Computed values

## rhombohedral HfTiV2N4 (11-20) surface [R3m, No. 160], 7.5 Å slab
r²SCAN results
avg. NN distance r_NN: 1.997 Å
distance between the top and bottom atomic planes of the slab: 6.335 Å
shortest interatomic distance d_min: 1.867 Å

## Ag5Cu4 [I4/mmm], (110) surface, 8.0 Å film
r²SCAN results
avg. NN distance r_NN: 2.607 Å
distance between the top and bottom atomic planes of the slab: 6.169 Å
shortest interatomic distance d_min: 2.376 Å